Cu3Se2 [P-421m] was studied in r2SCAN+rVV10, where its minimum plasma energy over polarizations equals 2.16 eV and its second-largest principal plasma energy ħω_p as a fraction of the largest equals 1.

Within DFT-PBEsol, CaPd3P [Pm-3m] (wavelength: 800, thickness: 10) is found to have a minimum plasma energy over polarizations of 3.42 eV, a second-largest principal plasma energy ħω_p as a fraction of the largest of 1, a R at 800 nm of 37 %, a plasmonic figure of merit −ε′/ε″ at 800 nm of 0.00, a lightness L* of 66 and a red–green coordinate a* of -1.

Within DFT-r2SCAN, LuRuB2 [Pnma] (wavelength: 633, thickness: 10) is found to have a minimum plasma energy over polarizations of 2.12 eV, a R at 633 nm of 51 %, a plasmonic figure of merit −ε′/ε″ at 633 nm of 0.00, a lightness L* of 77, a red–green coordinate a* of -3 and a b* color value (+ yellow, − blue) of 9.

Within DFT-PBEsol, LuMgPd2 [Fm-3m] (wavelength: 633, thickness: 10) is found to have a minimum plasma energy over polarizations of 6.78 eV, a R at 633 nm of 54 %, a plasmonic figure of merit −ε′/ε″ at 633 nm of 0.68, a lightness L* of 79, a red–green coordinate a* of -8 and a b* color value (+ yellow, − blue) of 23.

Within DFT-r2SCAN, Ca2BrF2 [I4/mmm] is found to have a minimum plasma energy over polarizations of 0.00 eV, a solar-weighted absorptance of a planar surface of 75 %, a plasmonic figure of merit −ε′/ε″ at 1550 nm of 0.71, a R at 1550 nm of 49 % and a reflectance contrast between polarisations at 1550 nm of 56 points.

Within r2SCAN+D4, LiI3 [P-62m] is found to have a minimum plasma energy over polarizations of 0.14 eV, a plasmonic figure of merit −ε′/ε″ at 633 nm of 9.68, a R at 633 nm of 38 % and a solar-weighted absorptance of a planar surface of 62 %.

Within DFT-PBEsol, LiPd2H [I4/mmm] (wavelength: 633, thickness: 10) is found to have a minimum plasma energy over polarizations of 6.35 eV, a R at 633 nm of 66 %, a plasmonic figure of merit −ε′/ε″ at 633 nm of 0.68, a lightness L* of 82, a red–green coordinate a* of 3 and a b* color value (+ yellow, − blue) of 5.

Within DFT-r2SCAN, Ta2Nb [I4/mmm] is found to have a minimum plasma energy over polarizations of 7.72 eV, a solar-weighted absorptance of a planar surface of 32 %, a plasmonic figure of merit −ε′/ε″ at 633 nm of 0.33, a R at 633 nm of 49 % and a T_vis (10 nm film) of 36 %.

Within DFT-PBEsol, RhPd4InSe [P4/mmm] (wavelength: 633, thickness: 10) is found to have a minimum plasma energy over polarizations of 2.21 eV, a R at 633 nm of 65 %, a plasmonic figure of merit −ε′/ε″ at 633 nm of 0.53, a lightness L* of 81, a red–green coordinate a* of 3 and a b* color value (+ yellow, − blue) of 2.

Within r2SCAN+rVV10, WOClF [Immm] is found to have a minimum plasma energy over polarizations of 0.23 eV, a solar-weighted absorptance of a planar surface of 57 %, a plasmonic figure of merit −ε′/ε″ at 633 nm of 0.26 and a R at 633 nm of 53 %.

Within DFT-r2SCAN, PdSeS [P2_13] (wavelength: 633, thickness: 10) is found to have a minimum plasma energy over polarizations of 3.44 eV, a transparency bandwidth above the lowest plasmon energy of 0.00 eV, a R at 633 nm of 30 %, a plasmonic figure of merit −ε′/ε″ at 633 nm of 0.00, a lightness L* of 69 and a red–green coordinate a* of -7.

BaPd2Ge2 [I4/mmm] (wavelength: 633, thickness: 10) was studied in DFT-PBE, where its minimum plasma energy over polarizations equals 4.02 eV, its R at 633 nm equals 61 %, its plasmonic figure of merit −ε′/ε″ at 633 nm equals 0.54, its lightness L* equals 79, its red–green coordinate a* equals -1 and its b* color value (+ yellow, − blue) equals 20.

Within r2SCAN+rVV10, BaTi2Nb2O6 [P4/mmm] is found to have a minimum plasma energy over polarizations of 0.89 eV, a solar-weighted absorptance of a planar surface of 59 %, a plasmonic figure of merit −ε′/ε″ at 633 nm of 0.00, a R at 633 nm of 40 % and a visible light transmittance of a film 10 nm thick of 37 %.

Within DFT-r2SCAN, MgTaN2 [P6_3/mmc] is found to have a minimum plasma energy over polarizations of 1.70 eV, a solar-weighted absorptance of a planar surface of 60 %, a visible light transmittance of a film 200 nm thick of 19 % and a second-largest principal plasma energy ħω_p as a fraction of the largest of 1.

NaZrS2 [R-3m] was studied in DFT-r2SCAN, where its minimum plasma energy over polarizations equals 1.28 eV, its solar-weighted absorptance of a planar surface equals 60 %, its plasmonic figure of merit −ε′/ε″ at 633 nm equals 0.00, its R at 633 nm equals 7 %, its visible light transmittance of a film 10 nm thick equals 91 % and its reflectance contrast between polarisations at 633 nm equals 17 points.

Within DFT-r2SCAN, Pt3CuAl8 [I4/mmm] (wavelength: 532, thickness: 10) is found to have a minimum plasma energy over polarizations of 7.18 eV, a transparency bandwidth above the lowest plasmon energy of 0.00 eV, a R at 532 nm of 82 %, a plasmonic figure of merit −ε′/ε″ at 532 nm of 2.91, a lightness L* of 93 and a red–green coordinate a* of -7.